One phosphorus atom captured by a single vacancy in Ti (P6_3/mmc) (phosphorus with 12 Ti in its first coordination shell) was studied in r2SCAN, where its minimum P-Ti distance equals 2.78 angstrom and its d(P–V_Ti) with the vacancy at the nearest ideal Ti site equals 0.00 angstrom.